Within optB88-vdW, AgRuMo (I4mm, no. 107) is found to have a formation energy of 0.32 eV per atom.